DFT results

Within DFT-r2SCAN, rhombohedral HfZrCO in R3m, rhombohedral is found to have an E<sub>form</sub> of -1.9 eV per atom.